DFT results

## MnPt$_{2}$Al$_{4}$ in R-3m
SevenNet-0 (machine-learned potential) results
formation energy: -0.84 eV/atom

## Si$_{2}$H$_{2}$Cl$_{4}$ in P2$_{1}$/c
SevenNet-0+D3(BJ) (machine-learned potential) results
remark: without LO-TO splitting
highest zone-center phonon frequency: 2083 cm-1

## Al$_{5}$GaN$_{5}$As in P1
HSE06 results
calculated smallest direct gap: 1.983 eV
hole mass (harmonic mean over directions): 0.725 m_e

## Sc5HfLi4 in P4/mmm
HSE06 results
formation energy: 0.19 eV/atom